First-principles data

crystal; functional; Si 2p XPS shift of the left-hand atom [eV]; ΔBE(Si 2p, right atom) [eV]
−0.5%-strained H₂N–Si(O)–Si–H dimer configuration; Quantum ESPRESSO (PBE, equivalent core); 1.17; 0.18